First-principles data

According to r²SCAN, monoclinic Lu2AgCuTe4 [Cm, monoclinic] has an electronic permittivity of 9.93.

According to r²SCAN, Zn(SeCN)2 [P212121] has an electronic permittivity of 3.06, a lowest optical vibration at Γ of 27 cm⁻¹ and a highest vibration at Γ, with the longitudinal shift of 2203 cm⁻¹.

According to r²SCAN, monoclinic Tl4CaBr6 [C2/m, monoclinic] has an electronic permittivity of 3.94.

According to r²SCAN, rhombohedral TlAsTe2 [R-3m, rhombohedral] has an electronic permittivity of 33.97.